Computed values

CaPt5 (P6/mmm) by r2SCAN => permittivity at 633 nm (ε1) -12, permittivity at 633 nm (ε2) 21